Computed values

polar Pca2_1 HfO2(001) slab between the Nb faces of two NbN(111) electrodes shorted together, 8 cation layers, rock-salt NbN strained to match the film, abrupt interfaces, single domain, polarization referenced to cubic fluorite; PBEsol on r2SCAN+rVV10 geometries (remark: the same calculation in r2SCAN+rVV10 missed its lab check; includes any change in the interface's bonding); switching-induced shift of the electron injection barrier (P away from minus toward the electrode) -0.60 eV
a shorted capacitor of wurtzite AlN (0001) between Al-ended CoAl(001) electrodes, 8 cation planes thick, CsCl-type CoAl strained to fit the film, abrupt single-domain model; LDA on r2SCAN+rVV10 geometries (remark: the same calculation in r2SCAN+rVV10 missed its lab check; includes any change in the interface's bonding); switching-induced shift of the electron injection barrier (P away from minus toward the electrode) -1.03 eV
a shorted capacitor of wurtzite Al0.67Sc0.33N (0001) between Pt(111) electrodes, 8 cation planes thick, ordered alloy with zigzag chains of the rarer cation, fcc Pt strained to fit the film, abrupt single-domain model, with 1/3 N added for each outermost cation at its top interface, at the bottom electrode; PBEsol with a finer k-mesh on r2SCAN+rVV10 geometries (remark: the same calculation in r2SCAN+rVV10 missed its lab check; includes any change in the interface's bonding); switching-induced shift of the electron injection barrier (P away from minus toward the electrode) -0.30 eV
a shorted capacitor of polar (Pca21) Hf0.5Zr0.5O2 (111) between Ru(0001) electrodes, 6 cation planes thick, ordered alloy, hcp Ru strained to fit the film, abrupt single-domain model, polarization counted from cubic fluorite, with 1 O added for each outermost cation at its top interface, at the top electrode; PBEsol with a finer k-mesh on r2SCAN+rVV10 geometries (remark: the same calculation in r2SCAN+rVV10 missed its lab check; includes any change in the interface's bonding); switching-induced shift of the electron injection barrier (P away from minus toward the electrode) -0.02 eV
polar Pca2_1 Hf0.5Zr0.5O2(001) slab between the Ti faces of two TiN(111) electrodes shorted together, 6 cation layers, ordered alloy, rock-salt TiN strained to match the film, abrupt interfaces, single domain, polarization referenced to cubic fluorite; RPBE on r2SCAN+rVV10 geometries (remark: the same calculation in r2SCAN+rVV10 missed its lab check; the film is so thin that its interfaces distort its middle; includes any change in the interface's bonding); switching-induced shift of the electron injection barrier (P away from minus toward the electrode) 0.32 eV
RhAl(110)/wz-AlN(0001)/RhAl(110) stack in short circuit, ferroelectric: 8 cation layers, single domain, electrodes: CsCl-type RhAl strained to the ferroelectric, interfaces: abrupt; r2SCAN+rVV10 (remark: this method missed its lab check; the electrode is strained by up to 6.4%; sensitive to the k-mesh; includes any change in the interface's bonding); switching-induced shift of the electron injection barrier (P away from minus toward the electrode) 0.15 eV; thick-film-scaled change in the interfacial barrier EC − EF on ferroelectric switching (P away from minus toward the electrode) 0.15 eV; effective charge-screening length l_eff 0.005 angstrom
shorted MIM structure with TiC(001) plates and a (001)-oriented P4mm KNbO3 insulator, 16 cation planes thick, ending in NbO2 below and KO above, rock-salt TiC strained to fit the film, abrupt single-domain model, at the top electrode; r2SCAN+rVV10 (remark: this method missed its lab check; the electrode is strained by up to 8.1%; sensitive to the k-mesh; carriers spilled into the film in r2SCAN+rVV10, so barriers and fields reflect a pinned band edge, not the interface; includes any change in the interface's bonding); switching-induced shift of the electron injection barrier (P away from minus toward the electrode) 0.71 eV; thick-film-scaled change in the interfacial barrier EC − EF on ferroelectric switching (P away from minus toward the electrode) 1.30 eV; effective charge-screening length l_eff 0.152 angstrom
capacitor stack at 0 V (film: wurtzite Al0.75Sc0.25N (0001), both electrodes: B-terminated TiB2 (0001)), thickness 8 cation layers, zigzag-chain ordering of the minority cation, TiB2 in the AlB2 structure strained to the film's in-plane lattice, single domain, abrupt interfaces; TASK on r2SCAN+rVV10 geometries (remark: the same calculation in r2SCAN+rVV10 missed its lab check; the electrode is strained by up to 6.8%; includes any change in the interface's bonding); switching-induced shift of the electron injection barrier (P away from minus toward the electrode) -1.44 eV
short-circuited VN(111)/AlN(0001)/VN(111) capacitor with a wurtzite film and N-terminated electrodes, single-domain film of 8 cation layers, sharp interfaces, rocksalt VN electrodes strained to the film lattice; r2SCAN+rVV10 (remark: this method missed its lab check; the electrode is strained by up to 5.6%; an electrode reconstructed; includes any change in the interface's bonding); switching-induced shift of the electron injection barrier (P away from minus toward the electrode) -0.53 eV; thick-film-scaled change in the interfacial barrier EC − EF on ferroelectric switching (P away from minus toward the electrode) -0.52 eV; effective charge-screening length l_eff -0.017 angstrom
orthorhombic (Pca2_1) HfO2(001) ferroelectric capacitor with Re(0001) electrodes at zero bias, 8 cation layers thick, hcp Re strained to match the film, abrupt interfaces, single domain, polarization relative to cubic fluorite; TASK on r2SCAN+rVV10 geometries (remark: the same calculation in r2SCAN+rVV10 missed its lab check; the electrode is strained by up to 5.3%; includes any change in the interface's bonding); switching-induced shift of the electron injection barrier (P away from minus toward the electrode) -1.17 eV
a shorted capacitor of polar (Pca21) Hf0.5Zr0.5O2 (001) between Mo(001) electrodes, 8 cation planes thick, ordered alloy, bcc Mo strained to fit the film, abrupt single-domain model, polarization counted from cubic fluorite; LDA on r2SCAN+rVV10 geometries (remark: the same calculation in r2SCAN+rVV10 missed its lab check; the electrode is strained by up to 5.6%; includes any change in the interface's bonding); switching-induced shift of the electron injection barrier (P away from minus toward the electrode) -0.25 eV
short-circuited RhAl(001)/Al0.67Sc0.33N(0001)/RhAl(001) capacitor with a wurtzite film and Al-terminated electrodes, thickness 8 cation layers, zigzag-chain ordering of the minority cation, RhAl in the CsCl structure strained to the film's in-plane lattice, single domain, abrupt interfaces; spin-polarized r2SCAN+rVV10 on geometries relaxed without spin (remark: the same calculation in r2SCAN+rVV10 missed its lab check; the electrode is strained by up to 5.3%; includes any change in the interface's bonding); switching-induced shift of the electron injection barrier (P away from minus toward the electrode) -1.08 eV
short-circuited CoAl(001)/Al0.67Sc0.33N(0001)/CoAl(001) capacitor with a wurtzite film and Al-terminated electrodes, thickness 8 cation layers, zigzag-chain ordering of the minority cation, CoAl in the CsCl structure strained to the film's in-plane lattice, single domain, abrupt interfaces; PBEsol on r2SCAN+rVV10 geometries (remark: the same calculation in r2SCAN+rVV10 missed its lab check; sensitive to spin; includes any change in the interface's bonding); switching-induced shift of the electron injection barrier (P away from minus toward the electrode) -0.80 eV
short-circuited metal-ferroelectric-metal stack of orthorhombic Pca2_1 ZrO2(001) with NiO2-terminated LaNiO3(001) on both sides, 8 cation planes thick, cubic perovskite LaNiO3 strained to fit the film, abrupt single-domain model, polarization counted from cubic fluorite; RPBE on r2SCAN+rVV10 geometries (remark: the same calculation in r2SCAN+rVV10 missed its lab check; the electrode is strained by up to 5.7%; an electrode reconstructed; carriers spilled into the film in r2SCAN+rVV10, so barriers and fields reflect a pinned band edge, not the interface; includes any change in the interface's bonding); switching-induced shift of the electron injection barrier (P away from minus toward the electrode) 0.27 eV
KNbO3(001) thin-film capacitor (polar tetragonal P4mm phase) with Ni-terminated NiAl(001) electrodes at zero bias (short circuit), thickness 17 cation planes, terminated by NbO2, NiAl in the CsCl structure strained to match the ferroelectric, abrupt junctions, single-domain state; RPBE on r2SCAN+rVV10 geometries (remark: the same calculation in r2SCAN+rVV10 missed its lab check; sensitive to the k-mesh; carriers spilled into the film in r2SCAN+rVV10, so barriers and fields reflect a pinned band edge, not the interface; includes any change in the interface's bonding); switching-induced shift of the electron injection barrier (P away from minus toward the electrode) 0.36 eV
MFM capacitor at 0 V (ferroelectric: tetragonal P4mm PbTiO3 (001), both electrodes: Pt (001)), 17 cation planes thick, ending in TiO2, fcc Pt strained to fit the film, abrupt single-domain model, with Zr in place of all the outermost cations at its top interface, at the top electrode; TASK on r2SCAN+rVV10 geometries (remark: the same calculation in r2SCAN+rVV10 missed its lab check; a band edge is near the Fermi level in r2SCAN+rVV10, so carriers may spill into the film; includes any change in the interface's bonding); switching-induced shift of the electron injection barrier (P away from minus toward the electrode) -1.38 eV
shorted MIM structure with TiC(001) plates and a (001)-oriented P4mm BaTiO3 insulator, 16 cation planes thick, ending in TiO2 below and BaO above, rock-salt TiC strained to fit the film, abrupt single-domain model, at the top electrode; TASK on r2SCAN+rVV10 geometries (remark: the same calculation in r2SCAN+rVV10 missed its lab check; the electrode is strained by up to 8.2%; sensitive to the k-mesh; carriers spilled into the film in r2SCAN+rVV10, so barriers and fields reflect a pinned band edge, not the interface; includes any change in the interface's bonding); switching-induced shift of the electron injection barrier (P away from minus toward the electrode) -0.57 eV
a shorted capacitor of tetragonal (P4mm) BaTiO3 (001) between Ir-ended IrAl(001) electrodes, 16 cation planes thick, ending in TiO2 below and BaO above, CsCl-type IrAl strained to fit the film, abrupt single-domain model, at the bottom electrode; RPBE on r2SCAN+rVV10 geometries (remark: the same calculation in r2SCAN+rVV10 missed its lab check; the electrode is strained by up to 6.2%; a band edge may be pinned at the Fermi level; carriers spilled into the film in r2SCAN+rVV10, so barriers and fields reflect a pinned band edge, not the interface; includes any change in the interface's bonding); switching-induced shift of the electron injection barrier (P away from minus toward the electrode) 0.41 eV
PbTiO3(001) thin-film capacitor (polar tetragonal P4mm phase) with Ir-terminated IrAl(001) electrodes at zero bias (short circuit), thickness 17 cation planes, terminated by PbO, IrAl in the CsCl structure strained to match the ferroelectric, abrupt junctions, single-domain state; TASK on r2SCAN+rVV10 geometries (remark: the same calculation in r2SCAN+rVV10 missed its lab check; the electrode is strained by up to 8.3%; sensitive to the k-mesh; includes any change in the interface's bonding); switching-induced shift of the electron injection barrier (P away from minus toward the electrode) 0.10 eV
tetragonal-phase (P4mm) BaTiO3(001) with SrO-terminated SrRuO3(001) top and bottom contacts shorted together, 17 cation planes with TiO2 outermost, ε_biaxial = -3%, SrRuO3 (Pm-3m perovskite) strained to the film's in-plane cell, sharp-interface monodomain model; spin-polarized r2SCAN+rVV10 on geometries relaxed without spin (remark: the same calculation in r2SCAN+rVV10 missed its lab check; sensitive to spin; carriers spilled into the film in r2SCAN+rVV10, so barriers and fields reflect a pinned band edge, not the interface; includes any change in the interface's bonding); switching-induced shift of the electron injection barrier (P away from minus toward the electrode) 1.23 eV
short-circuited TiN(111)/Al0.67Sc0.33N(0001)/TiN(111) capacitor with a wurtzite film and Ti-terminated electrodes, 8 cation planes thick, ordered alloy with zigzag chains of the rarer cation, rock-salt TiN strained to fit the film, single domain, with 1/3 N added for each outermost cation at its top interface, at the bottom electrode; spin-polarized r2SCAN+rVV10 on geometries relaxed without spin (remark: the same calculation in r2SCAN+rVV10 missed its lab check; the electrode is strained by up to 5.6%; an interface reacted; carriers spilled into the film in r2SCAN+rVV10, so barriers and fields reflect a pinned band edge, not the interface; includes any change in the interface's bonding); switching-induced shift of the electron injection barrier (P away from minus toward the electrode) -1.14 eV
MFM capacitor at 0 V (ferroelectric: Pca21 Hf0.5Zr0.5O2 (001), both electrodes: Si-terminated CoSi2 (001)), 8 cation planes thick, ordered alloy, fluorite-type CoSi2 strained to fit the film, abrupt single-domain model, polarization counted from cubic fluorite, with 1 O removed for each outermost cation at its top interface, at the bottom electrode; RPBE on r2SCAN+rVV10 geometries (remark: the same calculation in r2SCAN+rVV10 missed its lab check; the electrode is strained by up to 5.1%; includes any change in the interface's bonding); switching-induced shift of the electron injection barrier (P away from minus toward the electrode) -0.21 eV
tetragonal-phase (P4mm) PbTiO3(001) with SrO-terminated SrRuO3(001) top and bottom contacts shorted together, 25-cation-layer film, TiO2 termination, SrRuO3 (cubic perovskite) strained to the film lattice, abrupt monodomain model; LDA on r2SCAN+rVV10 geometries (remark: the same calculation in r2SCAN+rVV10 missed its lab check; sensitive to spin; carriers spilled into the film in r2SCAN+rVV10, so barriers and fields reflect a pinned band edge, not the interface; includes any change in the interface's bonding); switching-induced shift of the electron injection barrier (P away from minus toward the electrode) 1.62 eV
capacitor stack at 0 V (film: wurtzite Al0.67Sc0.33N (0001), both electrodes: Ti-terminated TiB2 (0001)), thickness 8 cation layers, zigzag-chain ordering of the minority cation, TiB2 in the AlB2 structure strained to the film's in-plane lattice, single domain, abrupt interfaces; PBEsol with a finer k-mesh on r2SCAN+rVV10 geometries (remark: the same calculation in r2SCAN+rVV10 missed its lab check; the electrode is strained by up to 6.8%; sensitive to spin; includes any change in the interface's bonding); switching-induced shift of the electron injection barrier (P away from minus toward the electrode) -1.03 eV